We ran r²SCAN ΔSCF on r²SCAN+rVV10 geometries on a Cl atom (bonded to Mo, and to Hf of the surface; Cl-Mo 2.46 Å, Cl-surface Hf 2.72 Å) of intact adsorbed MoOCl4 on (-111)-oriented monoclinic HfO2 after surface hydroxylation (2.3 × 10¹⁴ terminal and 2.3 × 10¹⁴ bridging OH groups/cm²) (surface concentration Γ = 0.76 nm⁻²) (remark: not checked against measurements; partly dissociated, with a bond stretched by over 18%; a bond of the surface opens) and found that its core-level Cl 2p3/2 binding-energy shift (relative to Cl bonded to Mo in gaseous MoOCl4) is -1.99 eV, its initial-state part of the Cl 2p3/2 shift (relative to Cl bonded to Mo in gaseous MoOCl4) is -0.97 eV and its final-state (screening) part of the Cl 2p3/2 shift (relative to Cl bonded to Mo in gaseous MoOCl4) is -1.02 eV.